Calculated properties

Ru(CO) adsorbed on Ru(0001) with an O precoverage of 11.8 nm⁻², lateral cell area: 1.02 nm² / rev-vdW-DF2 / minimum Ru(ads)-Ru(surf) bond distance 2.43 angstrom / internal Ru-C bond length of the adsorbate 1.86 angstrom / internal C-O bond length of the adsorbate 1.15 angstrom
the reaction N2H4* + F* → NH2NH* + HF* on Ir(111) precovered with 11.6 F per nm², 1.03 nm² cell / optB88-vdW//rev-vdW-DF2 (remark: the same calculation in rev-vdW-DF2 missed its lab check on clean surfaces' barriers; a lower minimum lies just before the saddle) / activation energy relative to the separately adsorbed reactants 0.68 eV
bcc Mo(110) / one sheet of h-BN / bcc Mo(110) junction, layers listed bottom up, coincidence at 7:9:7 surface cells, strain ≤ 1.3%, successive twists 6° then 6° between close-packed directions, zigzag direction for the 2D sheet / rev-vdW-DF2 (remark: the same calculation in r2SCAN missed its lab check; an idealized interface; a layer is distorted or partly rebuilt) / work of adhesion (between the h-BN and the upper Mo) 1.21 J/m²
acac overlayer on the mixed Co/Si termination of CoSi<sub>2</sub>(110), 1.21 nm² cell, acac: acetylacetonate / rev-vdW-DF2 (remark: not checked against measurements) / coverage-dependent average formation energy per adsorbate, θ = 0.8 nm⁻², relative to CH<sub>4</sub>, H<sub>2</sub>O and H<sub>2</sub> in the gas phase 3.56 eV / coverage-dependent average formation energy per adsorbate, θ = 1.6 nm⁻², relative to CH<sub>4</sub>, H<sub>2</sub>O and H<sub>2</sub> in the gas phase 3.55 eV / coverage-dependent average formation energy per adsorbate, θ = 2.5 nm⁻², relative to CH<sub>4</sub>, H<sub>2</sub>O and H<sub>2</sub> in the gas phase 3.96 eV / coverage-dependent average formation energy per adsorbate, θ = 3.3 nm⁻², relative to CH<sub>4</sub>, H<sub>2</sub>O and H<sub>2</sub> in the gas phase 4.31 eV / coverage-dependent average formation energy per adsorbate, θ = 4.9 nm⁻², relative to CH<sub>4</sub>, H<sub>2</sub>O and H<sub>2</sub> in the gas phase 4.95 eV